First-principles data

Li5Pd4Pt in R-3m by DFT-r2SCAN => mass density 7.96 g/cm^3, energy relative to competing phases 4 meV/atom, cohesive energy 3.45 eV per atom, total DOS at the Fermi energy 0.28 per eV per atom
Na2HgGeS4 in I-42m by DFT-r2SCAN => net magnetic moment μ 0.00 Bohr magnetons per atom
VS3 in Pnnm by DFT-r2SCAN => mass density 3.23 g/cm^3, energy relative to competing phases 89 meV/atom, cohesive energy 4.10 eV per atom
monocalcium aluminate-II by DFT-HSE06 => theoretical energy gap 6.26 eV
ZnSnF6 in R-3 by DD-r²SCANH with spin-orbit coupling => DD-r²SCANH direct–fundamental gap difference Eg,dir − Eg 0.00 eV
K3Na3Sc2In4O12 in C2/m by DFT-r2SCAN => shear modulus 62 GPa, modulus of elasticity 155 GPa
VCr3B8 in #8 by DFT-r2SCAN => volume 7.9 Å³ per atom
GaAlO3 in R3c, temperature: 300, grain: 20 by Boltzmann equation in the hybrid HSE06 => HSE06-BTE ⟨κl⟩ at 300 K 16.74 W m-1 K-1, lattice thermal conductivity along the least conductive direction at 300 K (BTE, HSE06) 15.76 W m-1 K-1, κL anisotropy (max/min) at 300 K from the HSE06 phonon BTE 1.19, phonon ⟨Γ/ω⟩ at 300 K (HSE06, BTE) 1.32 %, coherence (tunnelling) conductivity normalised to total κL at 300 K (HSE06 + BTE) 2.70 %, HSE06 mean lattice thermal conductivity κ_lat at 300 K including boundary scattering in 20 nm grains 5.3 W m-1 K-1
NaGaSb4 in #62 by DFT-HSE06 => theoretical Eg (direct) 0.72 eV
GeSb2 in #164 by r²SCAN+rVV10 => volume 25.3 Å³ per atom
yttrium scandate (YScO3) in #185 by an optimally tuned hybrid (PBE-based, with a spin-orbit correction) => offset of the lowest direct gap above the band gap, calculated with the optimally tuned hybrid 0.00 eV
Pt2SeS in P-4m2 by G0W0@r²SCAN (with r²SCAN's spin-orbit coupling added) => theoretical G0W0+SOC direct band gap 1.08 eV, theoretical minimum direct gap minus fundamental gap from G0W0 with spin-orbit coupling 0.00 eV
MgZr2Te3 in #166 by DFT-r2SCAN => shear modulus 48 GPa, modulus of elasticity 119 GPa
Zr2NiOsSb2 in #115, (110) surface plane, nonmagnetic calculation by DFT-r2SCAN (remark: may be polar) => surface energy σ 1.91 J/m2
LaMg3Pd2 in #191 by DFT-r2SCAN => volume 21.3 Å³ per atom
CsKHgGe in #40 by r²SCAN+rVV10 => mass density 5.06 g/cm^3, energy relative to competing phases 47 meV/atom, cohesive energy 1.87 eV per atom
NaSbO2 in Pca21 by r²SCAN+rVV10 => net magnetic moment μ 0.00 Bohr magnetons per atom
Mg3Ni20B6 in #225, (110) surface plane, nonmagnetic calculation by DFT-PBEsol => surface energy σ 2.48 J/m2
LiAgAl2Te4 in #82 by DFT-r2SCAN => net magnetic moment μ 0.00 Bohr magnetons per atom
Co3Sn2Ge in P6/mmm, (10-10) surface by DFT-r2SCAN => surface energy σ 1.06 J/m2
ScGaO3 in #161 by DFT-r2SCAN => maximum thickness-extensional electromechanical coupling k_t² 6.9 %, highest longitudinal piezoelectric charge constant 6.5 pC/N, e33,max 1.84 C m⁻², maximum effective transverse piezoelectric coefficient e31,f 0.29 C m⁻², largest g33 over all crystal orientations 34.8 mV m/N, maximum energy harvesting figure of merit e31,f²/ε 0.5 GPa
Cd4Sb4AsP3 in C2, temperature: 600, bands: hse06, carriers: electrons, doping: 19 by strained cells' stresses (r²SCAN) => P-wave modulus (AMSET input) 73 GPa
KBa3O2 in #63 by DFT-r2SCAN => E_form -1.80 eV per atom
Rb5TaTl2As4 in #62 by HSE06, with r²SCAN's spin-orbit correction => theoretical absorber energy bandgap (Eg) in the photodiode 2.00 eV
PbTeO3 in P21/c by DFT-r2SCAN => compression modulus 21 GPa
Cs2I4O11 in #1 by DFT-HSE06 => net magnetic moment μ 0.00 Bohr magnetons per atom
Ca4GeTe5 in #166 by r²SCAN+rVV10 => mass density 4.67 g/cm^3, energy relative to competing phases 44 meV/atom, cohesive energy 4.06 eV per atom
ScHfC2 in #166 by linear response in r²SCAN => λ 0.40
NaGeSi2As3 in #173 by DFT-r2SCAN => compression modulus 49 GPa
Ba4Ca2YAgHf8O24 in #6 by DFT-r2SCAN => mass density 7.99 g/cm^3, energy relative to competing phases 64 meV/atom, cohesive energy 6.96 eV per atom
Ti3Mn3GaGe2 in P-62m by DFT-r2SCAN => shear modulus 72 GPa, modulus of elasticity 179 GPa
Sr3CaMn2O8 in #99 by r²SCAN+U => mass density 5.13 g/cm^3, energy relative to competing phases 14 meV/atom